[r²SCAN+SOC] Mo6PtNi (P4/mmm), V substituting for Mo (next to 8 Mo and 4 Ni), 1 in 24 (remark: doubtful: it includes the strain energy of another functional's geometry): substitution energy = -0.09 eV
[optB88-vdW] Rh2Ru4NbTa (P4/mmm), titanium-for-niobium substitution, 1 in 4 (remark: doubtful: it includes the strain energy of another functional's geometry): substitution energy = -0.33 eV